Computed values

AgSc5S8 (space group F-43m) was studied in DFT-r2SCAN, where its atomic volume equals 22.1 Å^3/atom.
Within r2SCAN+U, monoclinic sodium tetrafluoroferrate(III) (space group P2_1/c) is found to have a total magnetic moment per atom of 0.00 μB/atom.